DFT results

We ran RPBE on r2SCAN geometries on Hf dissolved in tantalum disilicide (TaSi₂) (#180) (chemical potentials bounded by the elemental phases or spontaneous vacancy formation, competing compounds not considered) (remark: the same calculation in r2SCAN missed its lab check; this route is in doubt) and found that its equilibrium activation energy for diffusion by the Ta vacancy mechanism, relative to its most stable site (Ta-rich limit) is 8.30 eV and its equilibrium activation energy Q for diffusion via Ta vacancies in the Si-rich limit, measured from its lowest-energy site is 6.97 eV.
When Ca dissolved in ditantalum nitride (Ta₂N) (#162) (chemical potentials bounded by the elemental phases or spontaneous vacancy formation, competing compounds not considered) is calculated with RPBE on r2SCAN geometries (remark: the same calculation in r2SCAN missed its lab check), the equilibrium activation energy for diffusion by the Ta vacancy mechanism, relative to its most stable site (Ta-rich limit) is 5.70 eV and the equilibrium activation energy Q for diffusion via Ta vacancies in the N-rich limit, measured from its lowest-energy site is 4.52 eV.
When dissolved Hf in Ta2C (P-3m1) (rich limits set by the pure elements or spontaneous vacancies, ignoring other compounds) is calculated with optB86b-vdW on r2SCAN geometries (remark: the same calculation in r2SCAN missed its lab check), the equilibrium activation energy for diffusion by the Ta vacancy mechanism, relative to its most stable site (Ta-rich limit) is 8.58 eV and the equilibrium activation energy Q for diffusion via Ta vacancies in the C-rich limit, measured from its lowest-energy site is 7.58 eV.